Relaxed structures from a DFT study of interstitial H near the interface of Si3N4 on Si(111)

They can include metastable forms and reference structures, such as a clean host or a free molecule. Learned potentials proposed many of the starting structures, and made any amorphous part.

A periodic cell (H26N83Si172, charge -1), relaxed in r2SCAN:
281
Lattice="11.5491 0 0 0 13.3358 0 -0.9832 0.6514 26.3475" pbc="T T T"
Si 1.604 3.397 0.502
Si 7.418 6.518 0.46
Si 11.137 6.699 0.476
Si 3.607 6.937 0.576
Si 11.22 0.321 0.74
Si 5.269 3.612 0.717
Si 1.779 10.194 0.668
Si 5.679 10.213 0.723
Si 3.491 0.198 0.779
Si 9.314 10.249 0.938
Si 9.34 3.39 0.995
Si 7.486 0.194 1.157
Si 1.635 5.698 1.184
Si 11.311 9.009 1.285
Si 7.468 8.863 1.396
Si 5.434 5.775 1.535
Si 3.677 9.111 1.465
Si 1.572 12.408 1.501
Si 3.478 2.395 1.58
Si 7.256 2.489 1.611
Si 9.315 5.673 1.589
Si 5.464 12.415 1.555
Si 11.319 2.422 1.723
Si 9.431 12.433 1.812
Si 1.664 5.702 3.669
Si 11.316 9.028 3.73
Si 7.441 8.994 3.8
Si 3.628 9.068 3.825
Si 3.551 2.405 3.922
Si 7.381 2.435 3.949
Si 9.348 5.724 3.931
Si 5.506 5.763 3.897
Si 1.627 12.412 3.872
Si 5.481 12.423 3.896
Si 11.299 2.396 4.032
Si 9.421 12.405 4.092
Si 1.687 7.913 4.535
Si 3.563 4.636 4.633
Si 9.394 7.96 4.618
Si 3.569 11.285 4.61
Si 7.42 11.258 4.6
Si 1.667 1.271 4.745
Si 5.482 1.301 4.709
Si 7.415 4.638 4.711
Si 11.315 4.641 4.652
Si 5.519 7.967 4.68
Si 11.332 11.224 4.686
Si 9.326 1.319 4.751
Si 1.695 7.917 6.931
Si -0.252 4.619 7.019
Si 3.594 4.611 7.018
Si 9.38 7.95 6.984
Si 5.516 7.965 7.033
Si -0.228 11.286 7.025
Si 3.594 11.29 6.951
Si 7.418 11.291 6.977
Si 1.681 1.285 7.091
Si 5.515 1.303 7.058
Si 9.339 1.296 7.1
Si 7.446 4.628 7.054
Si 1.699 10.152 7.701
Si 9.361 10.184 7.701
Si 1.663 3.522 7.842
Si -0.231 6.835 7.75
Si 3.605 6.815 7.794
Si 7.442 6.85 7.785
Si 5.503 10.198 7.783
Si -0.257 13.524 7.83
Si 3.617 13.482 7.789
Si 5.537 3.523 7.852
Si 9.364 3.511 7.859
Si 7.41 13.501 7.859
Si 1.705 10.192 10.024
Si 9.359 10.188 10.024
Si -0.224 6.817 10.1
Si 7.425 6.834 10.134
Si 5.503 10.203 10.142
Si 3.644 13.473 10.123
Si 1.661 3.525 10.219
Si 5.585 3.514 10.237
Si 9.354 3.479 10.238
Si 3.639 6.785 10.165
Si -0.242 13.561 10.204
Si 7.409 13.493 10.254
Si -0.234 9.08 10.671
Si 3.629 2.365 10.814
Si 3.575 9.028 10.808
Si 7.451 9.073 10.801
Si 9.367 5.739 10.857
Si 1.711 12.403 10.857
Si 9.388 12.375 10.858
Si 1.696 5.756 10.998
Si -0.26 2.447 11.101
Si 5.568 5.721 11.093
Si 5.489 12.366 11.098
Si 7.461 2.355 11.157
Si -0.193 9.123 12.956
Si 3.629 2.361 13.11
Si 3.517 9.057 13.122
Si 7.4 9.109 13.12
Si 9.373 5.804 13.183
Si 9.404 12.354 13.177
Si 1.709 12.477 13.194
Si 1.795 5.804 13.394
Si -0.286 2.566 13.531
Si 5.622 5.732 13.536
Si 5.426 12.327 13.538
Si 7.494 2.315 13.635
Si 9.412 8.085 13.694
Si -0.163 11.288 13.856
Si 1.688 1.387 14.011
Si 1.574 8.061 14.041
Si 5.459 8.076 13.985
Si 7.48 11.261 14.007
Si 3.671 4.485 14.079
Si -0.241 5.039 14.194
Si 3.414 11.13 14.155
Si 9.551 1.067 14.278
Si 5.335 1.219 14.322
Si 7.66 4.665 14.351
N 9.73 8.4 15.531
H 7.676 11.026 15.476
N 5.363 8.617 15.635
N 0.146 11.208 15.616
N 1.96 1.472 15.729
N 3.555 3.886 15.689
H 9.82 9.415 15.66
H 7.105 2.156 15.789
N -0.577 5.922 15.848
N 1.041 8.447 15.777
N 3.018 10.457 15.808
N 9.868 13.588 15.851
N 4.787 1.23 16.062
N 8.122 4.829 16.067
H 8.892 8.152 16.062
Si 3.356 2.248 16.301
Si -0.338 7.598 16.342
H 5.98 8.119 16.274
Si 1.352 10.125 16.309
H 1.558 0.774 16.358
H -0.285 3.131 16.646
Si 4.311 9.557 16.616
Si -0.572 12.402 16.644
Si 9.746 4.989 16.685
N 7.163 2.252 16.803
N 10.306 3.374 16.871
Si 8.779 13.355 17.182
Si 7.117 3.94 17.269
Si 4.044 4.398 17.275
N 7.058 13.006 17.252
Si 5.952 1.149 17.362
N 5.649 4.632 17.516
H 3.245 7.617 17.511
H 8.285 7.746 17.538
N 9.684 11.895 17.648
H 3.53 12.426 17.565
H 2.002 5.387 17.68
N 5.232 10.561 17.66
N 0.665 13.051 17.718
N 3.666 8.5 17.793
N 3.272 2.877 17.887
N 2.942 5.528 18.037
N 10.865 8.149 18.038
N 1.01 10.401 18.012
Si 6.626 11.495 18.015
H 0.342 0.564 18.175
N 9.663 5.758 18.236
Si 9.664 2.697 18.3
N 9.397 1.026 18.429
Si 9.353 7.37 18.485
N 7.865 10.34 18.512
N 3.235 12.155 18.499
N 8.188 3.601 18.648
Si 1.57 11.94 18.703
N 5.141 1.426 19.009
H 10.019 5.253 19.039
Si 0.112 9.348 19.038
Si 9.256 11.204 19.122
H 0.165 3.491 19.192
Si 4.469 11.149 19.163
Si 4.449 8.369 19.299
Si 3.767 2.547 19.448
N 6.147 8.097 19.355
H 7.341 1.056 19.529
N -0.592 2.875 19.461
N 5.902 12.059 19.464
Si 3.084 5.567 19.75
Si 7.35 9.249 19.672
Si 8.698 0.654 19.938
H 1.65 1.691 19.915
N 8.498 7.769 20.009
N 10.359 10.148 19.994
N 3.725 7.113 20.15
Si 7.793 4.159 20.184
Si 5.596 13.574 20.159
N 4.069 4.15 20.274
N 6.614 5.402 20.291
N 1.201 8.997 20.349
N 4.146 9.808 20.256
N 8.602 12.314 20.296
N 1.515 11.966 20.435
N 2.444 1.971 20.486
N 1.532 6.104 20.535
Si 6.829 7.001 20.475
Si 2.216 7.68 20.832
N 9.287 4.513 20.939
H 9.076 7.893 20.852
Si 10.379 3.14 21.04
N 9.169 1.798 21.155
N 6.771 3.222 21.236
Si 5.508 4.403 21.23
N 7.204 9.93 21.206
N 4.382 12.95 21.252
Si 1.372 10.49 21.371
N 6.586 0.632 21.557
Si 2.779 12.514 21.613
Si 7.743 11.547 21.705
N 0.356 3.911 21.794
Si 10.223 10.104 21.781
Si 0.675 5.572 21.913
Si 7.613 1.944 21.976
Si 3.78 9.646 22.032
N 6.531 7.353 22.139
Si 2.07 1.961 22.205
N 2.755 10.936 22.327
N 2.742 8.259 22.372
Si 9.429 5.041 22.528
N -0.834 6.206 22.523
Si 6.608 8.974 22.547
N 0.158 10.443 22.512
N 9.125 11.169 22.587
Si 5.494 13.133 22.567
N 9.615 8.698 22.743
N 2.43 13.675 22.76
N 5.186 4.991 22.866
N 6.534 11.884 23.002
H 2.617 5.49 23.116
N 5.086 9.549 23.064
N 0.595 1.91 23.189
N 3.331 2.697 23.239
N 8.059 5.514 23.322
N 1.697 5.896 23.288
N 9.951 3.596 23.378
Si 6.458 6.112 23.397
Si 0.105 3.518 23.496
N 7.814 1.893 23.668
Si 10.49 7.481 23.653
Si 1.985 7.555 23.781
Si 8.912 9.925 23.786
Si 3.297 1.077 24.028
Si 4.387 3.856 24.004
N 4.964 13.913 23.997
N 0.434 8.219 24.119
N 7.296 9.533 24.074
Si 5.949 10.654 24.078
Si 0.204 9.958 24.18
Si 6.356 1.528 24.563
Si 9.125 2.666 24.587
Si 0.583 1.703 24.904
N 5.604 2.989 24.858
N 10.18 10.17 24.891
Si 8.355 5.713 25.014
H 3.918 7.972 24.98
H 2.046 11.188 24.99
N 6.726 6.458 25.148
N 9.684 6.888 25.125
N 0.629 3.488 25.162
H 6.277 3.662 25.223
N 2.966 7.676 25.175
H 4.962 12.259 25.228
N 10.345 1.467 25.347
H 3.327 5.546 25.324
N 1.136 10.847 25.27
H 10.131 11.078 25.336
N 2.164 0.995 25.38
N 3.865 4.691 25.391
N 5.052 11.253 25.374
N 8.547 4.039 25.585
H 7.673 13.334 25.613
H 8.142 11.281 25.841
N 7.058 0.762 25.865

A periodic cell (H26N83Si172, charge -1), relaxed in r2SCAN:
281
Lattice="11.5491 0 0 0 13.3358 0 -0.9832 0.6514 26.3475" pbc="T T T"
Si 7.438 6.522 0.434
Si 1.622 3.407 0.482
Si 11.148 6.7 0.459
Si 3.624 6.941 0.555
Si 11.24 0.328 0.726
Si 5.286 3.618 0.697
Si 1.797 10.198 0.659
Si 5.694 10.226 0.71
Si 3.507 0.209 0.781
Si 9.329 10.257 0.923
Si 9.352 3.401 0.99
Si 7.509 0.207 1.139
Si 1.648 5.709 1.17
Si 11.323 9.017 1.265
Si 7.481 8.873 1.383
Si 5.452 5.782 1.514
Si 3.694 9.114 1.454
Si 1.586 12.413 1.494
Si 5.482 12.427 1.541
Si 3.492 2.408 1.573
Si 7.266 2.498 1.604
Si 9.326 5.683 1.582
Si 11.332 2.431 1.711
Si 9.445 12.44 1.802
Si 1.663 5.722 3.655
Si 11.318 9.044 3.719
Si 7.446 9.012 3.789
Si 3.634 9.081 3.813
Si 3.551 2.419 3.916
Si 7.379 2.449 3.943
Si 9.345 5.743 3.921
Si 5.508 5.78 3.878
Si 1.626 12.421 3.867
Si 5.485 12.438 3.883
Si 11.299 2.411 4.02
Si 9.421 12.421 4.082
Si 1.685 7.935 4.534
Si 3.557 4.655 4.62
Si 11.309 4.661 4.646
Si 9.391 7.978 4.62
Si 3.57 11.3 4.613
Si 7.418 11.278 4.606
Si 1.66 1.285 4.742
Si 5.477 1.314 4.712
Si 7.409 4.659 4.71
Si 5.521 7.985 4.675
Si 11.323 11.238 4.693
Si 9.323 1.336 4.752
Si 1.678 7.946 6.929
Si 3.567 4.64 7.002
Si 11.274 4.645 7.012
Si 5.505 7.992 7.028
Si 9.363 7.974 6.984
Si -0.257 11.3 7.032
Si 3.581 11.307 6.959
Si 7.401 11.312 6.982
Si 1.655 1.299 7.085
Si 5.495 1.313 7.061
Si 9.319 1.316 7.101
Si 7.421 4.656 7.053
Si 1.671 10.182 7.717
Si 9.33 10.199 7.732
Si 1.636 3.543 7.831
Si 5.5 3.545 7.838
Si 3.588 6.845 7.794
Si -0.252 6.862 7.76
Si 7.42 6.88 7.802
Si 5.489 10.219 7.811
Si 3.584 13.503 7.803
Si -0.285 0.206 7.853
Si 9.335 3.537 7.86
Si 7.389 13.521 7.887
Si 1.659 10.222 10.039
Si -0.253 6.856 10.11
Si 9.309 10.205 10.059
Si 3.604 13.488 10.135
Si 1.619 3.545 10.203
Si 5.528 3.537 10.213
Si 9.301 3.517 10.234
Si 3.607 6.827 10.162
Si 7.396 6.886 10.154
Si 5.49 10.232 10.176
Si -0.3 13.572 10.226
Si 7.38 13.518 10.284
Si -0.278 9.115 10.721
Si 3.575 2.385 10.826
Si 3.537 9.075 10.811
Si 9.33 5.777 10.867
Si 7.413 9.103 10.928
Si 1.658 12.434 10.893
Si 9.341 12.379 10.936
Si 1.666 5.779 10.987
Si -0.314 2.482 11.085
Si 5.528 5.744 11.075
Si 5.446 12.403 11.133
Si 7.387 2.404 11.16
Si -0.297 9.144 13.012
Si 3.548 2.36 13.128
Si 3.469 9.101 13.117
Si 9.33 5.869 13.185
Si 1.637 12.493 13.24
Si 7.367 9.231 13.267
Si 9.248 12.35 13.265
Si 1.765 5.813 13.373
Si -0.393 2.599 13.501
Si 5.571 5.765 13.509
Si 7.334 2.396 13.632
Si 5.465 12.33 13.561
Si 9.338 8.111 13.876
Si -0.263 11.331 13.906
Si 1.579 1.42 14.014
Si 1.537 8.071 14.019
Si 5.399 8.096 13.964
Si 3.634 4.489 14.075
Si 3.414 11.185 14.145
Si 9.339 1.161 14.179
Si -0.274 5.053 14.157
Si 5.271 1.228 14.334
Si 7.605 4.712 14.323
Si 7.425 11.3 14.377
N 9.76 8.256 15.585
N 5.091 8.388 15.649
N 0.191 11.13 15.622
N 9.541 0.574 15.735
N 1.869 1.525 15.732
N 3.535 3.879 15.685
N -0.53 5.872 15.801
N 1.116 8.373 15.802
N 3.045 10.472 15.811
N 8.087 4.869 16.03
H 9.444 9.139 15.973
N 4.702 1.183 16.077
H 7.402 9.439 16.058
Si 1.417 10.04 16.228
H 1.437 0.835 16.342
H 7.911 1.993 16.32
Si 3.303 2.239 16.308
Si -0.381 7.597 16.289
H 5.616 7.766 16.26
H 7.459 8.768 16.38
H -0.391 3.082 16.463
Si 9.726 5.02 16.618
Si 4.297 9.533 16.629
N 7.011 2.338 16.653
N 10.269 3.401 16.826
Si -0.24 11.836 17.098
Si 8.868 13.329 17.091
Si 7.087 3.971 17.217
Si 5.961 1.152 17.299
Si 4.023 4.397 17.268
N 7.099 13.049 17.287
N 5.622 4.646 17.531
H 8.238 7.812 17.54
H 3.185 7.683 17.561
H 3.546 12.386 17.582
H 1.994 5.443 17.669
N 5.261 10.537 17.651
N 9.733 11.865 17.658
N 3.244 2.881 17.894
N 3.594 8.567 17.863
N 0.709 13.068 17.857
N 2.936 5.541 18.033
N 0.839 10.566 17.976
Si 6.646 11.518 17.969
N -0.661 8.163 18.052
H 0.24 0.573 18.176
Si 9.679 2.696 18.246
N 9.645 5.794 18.166
N 9.435 1.013 18.393
Si 9.33 7.413 18.409
N 7.872 10.368 18.534
N 3.283 12.108 18.523
N 8.195 3.598 18.593
Si 1.652 12.031 18.83
H 10.228 5.369 18.877
N 5.142 1.428 19.003
H 0.174 3.529 19.101
Si 0.076 9.353 19.055
Si 4.53 11.119 19.172
Si 9.236 11.216 19.151
Si 4.46 8.375 19.321
Si 3.782 2.538 19.438
N -0.56 2.897 19.396
N 6.153 8.108 19.353
H 7.365 1.085 19.522
N 5.932 12.057 19.455
Si 3.094 5.57 19.738
Si 7.366 9.256 19.669
Si 8.726 0.671 19.898
H 1.615 1.863 19.923
N 8.508 7.777 19.994
N 10.357 10.164 20.017
Si 7.813 4.165 20.128
Si 5.621 13.578 20.142
N 3.736 7.112 20.161
N 4.075 4.155 20.268
N 6.634 5.409 20.269
N 1.253 9.052 20.296
N 4.183 9.809 20.292
N 8.627 12.339 20.313
N 2.455 1.948 20.494
N 1.526 6.127 20.515
Si 6.862 7.007 20.453
N 1.556 11.991 20.519
Si 2.224 7.695 20.808
H 9.098 7.881 20.827
N 9.299 4.515 20.915
Si 10.403 3.163 20.962
N 9.209 1.816 21.123
N 6.796 3.228 21.203
Si 5.53 4.406 21.2
N 7.23 9.938 21.213
N 4.415 12.959 21.265
Si 1.416 10.489 21.401
N 6.62 0.636 21.551
Si 7.762 11.562 21.708
Si 2.833 12.511 21.669
N 0.35 3.921 21.765
Si 10.234 10.113 21.793
Si 7.649 1.958 21.943
Si 0.672 5.582 21.886
Si 3.809 9.638 22.049
N 6.56 7.357 22.125
Si 2.11 1.945 22.207
N 2.726 8.271 22.361
N 2.793 10.929 22.374
Si 9.443 5.035 22.504
N -0.831 6.218 22.503
Si 6.64 8.973 22.546
N 0.182 10.422 22.517
N 9.145 11.184 22.602
Si 5.532 13.148 22.567
N 5.209 4.993 22.846
N 9.629 8.711 22.758
N 2.471 13.675 22.801
N 6.552 11.886 23.009
H 2.616 5.48 23.09
N 5.111 9.524 23.084
N 0.632 1.924 23.181
N 3.365 2.7 23.241
N 8.073 5.507 23.306
N 1.699 5.887 23.269
N 9.978 3.632 23.406
Si 6.477 6.115 23.369
Si 0.124 3.53 23.471
N 7.847 1.914 23.645
Si 10.495 7.479 23.644
Si 1.987 7.545 23.766
Si 8.93 9.938 23.796
N 5.008 0.593 24.007
Si 3.342 1.096 24.045
Si 4.42 3.867 23.987
N 0.44 8.206 24.133
N 7.319 9.536 24.085
Si 5.968 10.651 24.076
Si 0.22 9.945 24.185
Si 6.397 1.554 24.547
Si 9.149 2.682 24.577
Si 0.616 1.723 24.894
N 5.639 3.012 24.856
N 10.201 10.183 24.903
Si 8.366 5.708 24.99
H 3.931 7.958 24.952
H 2.073 11.169 24.979
N 0.659 3.502 25.149
N 6.743 6.458 25.133
N 9.692 6.883 25.118
H 6.316 3.689 25.205
N 2.978 7.671 25.156
H 4.983 12.269 25.213
N 10.376 1.481 25.343
H 3.34 5.548 25.307
N 1.161 10.838 25.267
H 10.166 11.109 25.312
N 2.194 1.017 25.389
N 3.886 4.698 25.377
N 5.071 11.263 25.369
N 8.55 4.044 25.587
H 7.703 13.358 25.599
H 8.159 11.299 25.831
N 7.11 0.801 25.857

A periodic cell (H26N83Si172, net moment 1 μB), relaxed in r2SCAN:
281
Lattice="11.5491 0 0 0 13.3358 0 -0.9832 0.6514 26.3475" pbc="T T T"
Si 7.434 6.514 0.439
Si 1.617 3.403 0.484
Si 11.143 6.691 0.462
Si 3.62 6.933 0.558
Si 11.235 0.32 0.728
Si 5.282 3.61 0.697
Si 1.794 10.19 0.664
Si 5.688 10.219 0.718
Si 3.501 0.203 0.787
Si 9.324 10.25 0.922
Si 9.349 3.392 0.991
Si 7.506 0.197 1.143
Si 1.645 5.702 1.172
Si 11.319 9.009 1.265
Si 7.478 8.866 1.383
Si 5.448 5.773 1.515
Si 3.69 9.106 1.456
Si 1.581 12.405 1.494
Si 5.477 12.421 1.544
Si 3.488 2.403 1.572
Si 7.263 2.489 1.601
Si 9.323 5.673 1.583
Si 11.329 2.423 1.71
Si 9.443 12.431 1.804
Si 1.663 5.714 3.655
Si 11.319 9.034 3.718
Si 7.446 9.003 3.787
Si 3.633 9.071 3.814
Si 3.553 2.414 3.912
Si 7.38 2.439 3.938
Si 9.344 5.733 3.92
Si 5.508 5.77 3.877
Si 1.626 12.413 3.864
Si 5.485 12.43 3.885
Si 11.299 2.404 4.017
Si 9.423 12.41 4.083
Si 1.686 7.926 4.532
Si 3.557 4.648 4.62
Si 11.309 4.652 4.643
Si 9.391 7.968 4.615
Si 3.569 11.291 4.608
Si 7.418 11.269 4.603
Si 1.663 1.28 4.731
Si 5.478 1.307 4.707
Si 9.324 1.326 4.745
Si 7.408 4.646 4.703
Si 5.521 7.975 4.671
Si 11.327 11.228 4.688
Si 1.681 7.935 6.927
Si 3.568 4.632 7.001
Si 7.422 4.64 7.044
Si 11.276 4.635 7.009
Si 5.505 7.98 7.023
Si 9.366 7.961 6.977
Si -0.246 11.291 7.025
Si 3.582 11.298 6.952
Si 7.404 11.302 6.977
Si 1.662 1.298 7.069
Si 5.498 1.309 7.055
Si 9.324 1.309 7.093
Si 1.679 10.169 7.717
Si 9.339 10.191 7.711
Si -0.274 0.202 7.83
Si 1.638 3.536 7.829
Si 5.501 3.539 7.838
Si 3.59 6.836 7.793
Si -0.249 6.852 7.755
Si 7.422 6.863 7.784
Si 5.489 10.209 7.799
Si 3.585 13.497 7.785
Si 9.338 3.527 7.855
Si 7.393 13.514 7.872
Si 1.674 10.208 10.041
Si 9.333 10.194 10.034
Si -0.249 6.843 10.104
Si 7.397 6.85 10.131
Si 3.595 13.491 10.114
Si 1.62 3.538 10.201
Si 5.528 3.533 10.216
Si 9.306 3.505 10.228
Si 3.609 6.812 10.162
Si 5.487 10.215 10.165
Si -0.274 13.578 10.197
Si 7.387 13.52 10.267
Si -0.264 9.101 10.715
Si 3.576 2.381 10.827
Si 3.546 9.053 10.826
Si 7.428 9.078 10.849
Si 9.336 5.764 10.862
Si 1.665 12.421 10.887
Si 9.365 12.382 10.869
Si 1.667 5.77 10.989
Si -0.311 2.476 11.088
Si 5.526 5.74 11.088
Si 5.443 12.4 11.086
Si 7.389 2.399 11.154
Si -0.284 9.135 13.005
Si 3.537 2.367 13.129
Si 3.473 9.076 13.139
Si 9.327 5.845 13.181
Si 7.382 9.128 13.176
Si 9.373 12.43 13.192
Si 1.648 12.492 13.235
Si 1.756 5.805 13.376
Si -0.386 2.604 13.51
Si 5.564 5.761 13.533
Si 5.359 12.395 13.514
Si 7.335 2.393 13.622
Si 7.408 11.355 13.827
Si 9.366 8.085 13.869
Si -0.228 11.309 13.915
Si 1.578 1.413 14.025
Si 1.533 8.056 14.035
Si 5.417 8.1 13.993
Si 3.62 4.488 14.089
Si 9.343 1.189 14.201
Si -0.278 5.045 14.17
Si 3.395 11.156 14.155
Si 5.267 1.268 14.348
Si 7.596 4.701 14.326
N 9.743 8.236 15.584
N 0.2 11.116 15.632
N 9.512 0.511 15.721
N 1.86 1.506 15.741
N 3.518 3.866 15.692
N 5.323 8.566 15.661
N -0.545 5.86 15.812
N 1.107 8.359 15.812
H 7.642 10.178 15.796
N 3.057 10.446 15.819
N 8.074 4.84 16.026
H 9.471 9.142 15.952
N 4.694 1.179 16.079
H 7.909 1.96 16.331
Si 3.287 2.228 16.32
Si -0.391 7.583 16.302
H 5.999 8.09 16.256
Si 1.423 10.022 16.251
H 1.422 0.82 16.352
H 7.733 9.788 16.435
H -0.367 3.113 16.518
Si 9.706 5.009 16.626
Si 4.339 9.552 16.647
N 7.01 2.304 16.663
N 10.261 3.391 16.832
Si -0.243 11.818 17.11
Si 8.861 13.306 17.104
Si 7.078 3.944 17.221
Si 5.948 1.13 17.307
Si 4.012 4.382 17.276
N 7.09 12.997 17.269
N 5.613 4.612 17.531
H 3.224 7.656 17.535
H 8.212 7.897 17.527
H 3.545 12.387 17.603
H 1.987 5.43 17.673
N 5.261 10.551 17.695
N 9.724 11.837 17.661
N 3.627 8.543 17.836
N 3.228 2.868 17.901
N 0.696 13.055 17.869
N 2.93 5.532 18.033
N 10.867 8.165 18.048
N 0.838 10.553 17.985
Si 6.638 11.521 18.047
H 0.228 0.56 18.188
N 9.583 5.815 18.15
Si 9.672 2.684 18.257
N 9.422 0.998 18.395
Si 9.291 7.439 18.392
N 3.276 12.107 18.541
N 8.188 3.586 18.595
N 7.861 10.367 18.58
Si 1.644 12.026 18.847
H 10.075 5.372 18.919
N 5.131 1.413 19.004
H 0.155 3.528 19.112
Si 0.067 9.34 19.066
Si 4.516 11.122 19.211
Si 9.238 11.208 19.175
Si 4.456 8.367 19.321
Si 3.767 2.529 19.446
N -0.57 2.883 19.403
N 6.148 8.106 19.367
H 7.352 1.064 19.522
N 5.921 12.058 19.508
Si 3.085 5.561 19.741
Si 7.357 9.248 19.706
Si 8.715 0.664 19.909
H 1.605 1.853 19.932
N 8.497 7.772 19.995
N 10.354 10.154 20.029
Si 7.802 4.156 20.132
N 3.728 7.105 20.156
Si 5.603 13.586 20.169
N 4.065 4.145 20.268
N 6.621 5.401 20.267
N 1.248 9.039 20.299
N 4.168 9.796 20.3
N 8.623 12.334 20.328
N 2.446 1.936 20.501
N 1.521 6.118 20.518
Si 6.851 6.996 20.463
N 1.545 11.981 20.533
Si 2.219 7.683 20.814
H 9.104 7.861 20.818
N 9.292 4.514 20.909
Si 10.395 3.156 20.972
N 9.195 1.813 21.126
N 6.787 3.222 21.205
Si 5.519 4.398 21.204
N 7.221 9.93 21.241
N 4.398 12.96 21.284
Si 1.409 10.474 21.41
N 6.605 0.64 21.568
Si 7.756 11.555 21.729
Si 2.818 12.503 21.689
N 0.341 3.914 21.764
Si 10.228 10.101 21.809
Si 0.664 5.574 21.888
Si 7.639 1.957 21.955
N 6.551 7.346 22.134
Si 3.801 9.623 22.064
Si 2.101 1.935 22.217
N 2.72 8.257 22.366
N 2.786 10.916 22.382
Si 9.435 5.031 22.503
N -0.84 6.214 22.502
N 0.177 10.406 22.526
Si 6.633 8.96 22.568
N 9.141 11.176 22.616
Si 5.522 13.144 22.585
N 5.2 4.984 22.849
N 9.618 8.702 22.769
N 2.455 13.665 22.818
N 6.544 11.882 23.021
H 2.604 5.463 23.099
N 5.104 9.515 23.098
N 0.623 1.921 23.185
N 3.359 2.69 23.245
N 8.066 5.498 23.308
N 1.688 5.875 23.273
N 9.97 3.621 23.397
Si 6.469 6.103 23.377
Si 0.118 3.526 23.473
Si 10.489 7.469 23.65
N 7.84 1.91 23.652
Si 1.979 7.531 23.773
Si 8.924 9.93 23.812
Si 4.412 3.858 23.991
N 4.998 13.922 24.023
Si 3.332 1.089 24.057
N 0.434 8.194 24.14
N 7.311 9.53 24.102
Si 5.96 10.646 24.088
Si 0.218 9.933 24.195
Si 6.39 1.549 24.558
Si 9.145 2.676 24.58
Si 0.607 1.72 24.898
N 5.632 3.006 24.862
N 10.2 10.174 24.913
Si 8.362 5.699 24.992
H 3.927 7.945 24.953
H 2.073 11.155 24.987
N 6.737 6.448 25.137
N 9.687 6.873 25.122
N 0.648 3.499 25.151
H 6.307 3.686 25.21
N 2.973 7.661 25.16
H 4.97 12.264 25.221
N 10.37 1.475 25.345
H 3.326 5.536 25.31
N 1.158 10.828 25.273
H 10.168 11.102 25.318
N 2.184 1.015 25.398
N 3.879 4.69 25.378
N 5.059 11.258 25.377
N 8.55 4.038 25.588
H 7.706 13.354 25.601
H 8.156 11.293 25.83
N 7.109 0.793 25.861
